Computed values

B3LYP-D4/C-PCM predicts that HF attack on a Ga(OH)₂(H₂O)-PH₂ cluster representing GaP with Ga–P bond rupture in aqueous medium (explicit solvation by 4 further H2O, 1 mol dm⁻³ etchant, mechanism in which the metal first coordinates the new ligand) (remark: this method missed its lab check; the metal has fewer neighbors than in many solids, so may react far more easily than its film; the metal may hold too few waters; ωB97M-V's barriers on metals are below measured ones) has a Gibbs free energy rise ΔG (25 °C, between the two barrier-defining points of ωB97M-V) of 66.0 kJ mol⁻¹.